When the etch step PF3(g) → F (on 1 Al) + PF2 (on 1 Al and 1 O), with the surface's Al-O parted (PF3 breaking its P-F bond) on adsorbate-free α-Al₂O₃(0001) (1.37 nm² supercell) is calculated with r2SCAN+rVV10 (remark: charges from the smooth valence density), the net charge of the gas-derived atoms at the transition state from Bader analysis is -0.20 e and the total Bader charge Q of the gas-derived atoms in the adsorbed-product structure is -0.16 e. When the etch step (*O)3SiF + H2O(g) → (*O)2SiF(OH) + *OH (H2O breaking the Si-O back bond; biaxially strained by +2%) on (101)-oriented α-cristobalite SiO₂ with 4.9 single surface silanol groups per square nanometer (1.70 nm² supercell) is calculated with r2SCAN+rVV10 (remark: charges from the smooth valence density), the net charge of the gas-derived atoms at the transition state from Bader analysis is -0.04 e and the total Bader charge Q of the gas-derived atoms in the adsorbed-product structure is -0.08 e. We ran r2SCAN+rVV10 on the etch step HBr(g) → Br (on 2 La) + H (on 1 OH) (HBr splitting its H-Br bond, starting over La and O) on hydroxylated hexagonal La2O3(0001), with 10.0 OH per nm² (1.20 nm² supercell) (remark: the surface has many forms, and lower ones may exist; the surface is metastable, as it has a lower form; charges from the smooth valence density) and found that its total Bader charge Q of the gas-derived atoms in the adsorbed-product structure is -0.12 e.